{"formula": "Ga4As3Bi", "sg": "P-43m", "case": "+3% shear strain between [001] and [110]", "xc": "GFN1-xTB (tight binding)", "energy relative to the unstrained structure [meV per atom]": 1.950, "stress in shear [GPa]": 0.794}
{"formula": "beta-HgS", "sg": "F-43m", "case": "+0.75% biaxial strain in the (001) plane", "xc": "DFT (PBEsol)", "energy relative to the unstrained structure [meV per atom]": 0.310, "average in-plane stress (σxx + σyy)/2 (tensile > 0) [GPa]": 0.290}
{"formula": "ordered GaTe0.5Se0.5", "sg": "Ima2", "case": "+1.5% biaxial strain in the (001) plane", "xc": "DFT (PBEsol)", "energy relative to the unstrained structure [meV per atom]": 2.115, "average in-plane stress (σxx + σyy)/2 (tensile > 0) [GPa]": 1.012}
{"formula": "Al2B3P4As", "sg": "R3m", "case": "-3% biaxial strain in the (0001) plane", "xc": "SevenNet-l3i5 (machine-learned potential)", "energy relative to the unstrained structure [meV per atom]": 17.00, "average in-plane stress (σxx + σyy)/2 (tensile > 0) [GPa]": -6.283}
{"formula": "thoreaulite (SnTa2O6)", "case": "+1% uniaxial strain along [010]", "xc": "r2SCAN meta-GGA", "energy relative to the unstrained structure [meV per atom]": 0.628, "uniaxial tensile stress (negative in compression) [GPa]": 1.561}
{"formula": "Sn3TiS7Se", "sg": "R3m", "case": "+2% uniaxial strain along [0001], other dimensions held", "xc": "DFT (PBEsol)", "energy relative to the unstrained structure [meV per atom]": 2.206, "uniaxial tensile stress (negative in compression) [GPa]": 1.662}
{"formula": "SnSi4Ge4C", "sg": "Cm", "case": "+2.25% biaxial strain in the (100) plane, other dimensions held", "xc": "r2SCAN+SOC", "energy relative to the unstrained structure [meV per atom]": 12.56, "average in-plane stress (σxx + σyy)/2 (tensile > 0) [GPa]": 4.278}
{"formula": "molybdenum antimonide (Mo3Sb7)", "sg": "Im-3m", "case": "+2% uniaxial strain along [001]", "xc": "PET-OMat-S (machine-learned potential)", "energy relative to the unstrained structure [meV per atom]": 3.437, "uniaxial tensile stress (negative in compression) [GPa]": 2.436}
{"formula": "Sn2ZrS4Se2", "sg": "Cm", "case": "+1.6% uniaxial strain along [010]", "xc": "rev-vdW-DF2", "energy relative to the unstrained structure [meV per atom]": 1.901, "uniaxial tensile stress (negative in compression) [GPa]": 1.588}
{"formula": "RhCo2Ni8", "sg": "C2/m", "case": "-1.6% biaxial strain in the (010) plane", "xc": "PET-OMat-S (machine-learned potential)", "energy relative to the unstrained structure [meV per atom]": 4.524, "average in-plane stress (σxx + σyy)/2 (tensile > 0) [GPa]": -4.226}
{"formula": "ordered Ba0.5Sr0.5Zr0.5Ti0.5O3", "sg": "F-43m", "case": "+4.5% uniaxial strain along [001], other dimensions held", "xc": "DFT (PBEsol)", "energy relative to the unstrained structure [meV per atom]": 23.19, "uniaxial tensile stress (negative in compression) [GPa]": 11.61}
{"formula": "ThZrTiO6", "sg": "Cm", "case": "+1.6% uniaxial strain along [100], other dimensions held", "xc": "r2SCAN+rVV10", "energy relative to the unstrained structure [meV per atom]": 2.816, "uniaxial tensile stress (negative in compression) [GPa]": 3.969}